Simulation summary

| compound | space group | system | functional | remark | sub-direct-gap refractive index n(589 nm) | birefringence at 589 nm (if below the direct band gap) |
|---|---|---|---|---|---|---|
| rhombohedral cesium germanium chloride | R3m, rhombohedral | gap: G0W0, wavelength: 589, thickness: 500 | r2SCAN+rVV10 with independent particles and G0W0's gap, at 589 nm | - | 1.99 | 0.039 |
| sodium hydrosulfide | P21/m, monoclinic | gap: HSE06, wavelength: 589, thickness: 500 | r2SCAN+rVV10 with independent particles and HSE06's gap, at 589 nm | - | 1.87 | 0.017 |
| Cs2CdI4 | C2221 | gap: HSE06, wavelength: 589, thickness: 500 | r2SCAN+rVV10 with independent particles and HSE06's gap, at 589 nm | - | 1.91 | 0.015 |
| rubidium tetrabromoaurate | P21/c, monoclinic | gap: HSE06, wavelength: 589, thickness: 500 | r2SCAN+rVV10 with independent particles and HSE06's gap, at 589 nm | - | 2.43 | 0.368 |
| In3YCl6 | P21, monoclinic | gap: G0W0, wavelength: 589, thickness: 500 | r2SCAN+rVV10 with independent particles and G0W0's gap, at 589 nm | - | 2.02 | 0.081 |
| MgCs3Br5 | I4/mcm, tetragonal | gap: HSE06, wavelength: 589, thickness: 500 | r2SCAN+rVV10 with independent particles and HSE06's gap, at 589 nm | - | 1.72 | 0.003 |
| TbNaS2 | R-3m, rhombohedral | gap: HSE06, wavelength: 589, thickness: 500 | PBE with independent particles and HSE06's gap, at 589 nm | 4f levels left out | 2.42 | 0.160 |
| lanthanum(III) selenide | P-3m1, trigonal | gap: HSE06, wavelength: 589, thickness: 500 | r2SCAN with independent particles and HSE06's gap, at 589 nm | - | 2.88 | 0.040 |